Calculated properties

LiHf2Cl6 [#162] was studied in r2SCAN, where its mass density equals 4.926 g/cm3, its average distance from each atom to its closest neighbor equals 2.522 Å, its unit-cell parameter a equals 5.995 Å, its lattice constant c equals 6.244 Å and its average distance from the Li site to its 6 nearest neighbors equals 2.518 Å.

Hf2Ni2GaBi [P-4m2] was studied in r2SCAN, where its mass density equals 11.47 g/cm3, its average distance from each atom to its closest neighbor equals 2.598 Å, its unit-cell parameter a equals 4.259 Å, its lattice constant c equals 6.010 Å and its average distance from the Ni site to its 8 nearest neighbors equals 2.606 Å.

MnAu6Li [#12] was studied in PBEsol, where its mass density equals 16.05 g/cm3, its average distance from each atom to its closest neighbor equals 2.795 Å, its unit-cell parameter a equals 9.117 Å, its b-axis lattice constant equals 3.963 Å, its lattice constant c equals 7.905 Å and its angle β between the conventional lattice vectors a and c equals 115.7 deg.

In4GaSb5 [I-4] was studied in r2SCAN, where its mass density equals 5.583 g/cm3, its average distance from each atom to its closest neighbor equals 2.750 Å, its unit-cell parameter a equals 10.23 Å, its lattice constant c equals 6.472 Å and its average distance from the Sb site to its 4 nearest neighbors equals 2.803 Å.

Within r2SCAN, Ca8Li6AlCd [Cmmm] is found to have a mass density of 1.737 g/cm3, an average distance from each atom to its closest neighbor of 3.342 Å, a unit-cell parameter a of 7.889 Å, a b-axis lattice constant of 15.73 Å, a lattice constant c of 7.729 Å and an average distance from the Li site to its 8 nearest neighbors of 3.410 Å.

CoPtBr6 [#12] (antiferromagnetic order between adjacent (110) planes) was studied in r2SCAN+rVV10, where its mass density equals 5.436 g/cm3 and its average distance from each atom to its closest neighbor equals 2.493 Å.

Experimentally, ScAl2 (Fd-3m) has a density of 3.017 g/cm³ (X-ray density) and a = 7.579 Å (MgCu2 type). Within PBEsol, C15 ScAl2 [#227] is found to have a mass density of 3.078 g/cm3, an average distance from each atom to its closest neighbor of 2.815 Å, a unit-cell parameter a of 7.530 Å and an average distance from the Sc site to its 16 nearest neighbors of 3.156 Å.

Fe3Rh2PtNi2 [#8] was studied in r2SCAN, where its mass density equals 11.10 g/cm3, its average distance from each atom to its closest neighbor equals 2.553 Å, its unit-cell parameter a equals 17.20 Å, its b-axis lattice constant equals 2.706 Å, its lattice constant c equals 4.417 Å and its angle β between the conventional lattice vectors a and c equals 93.36 deg.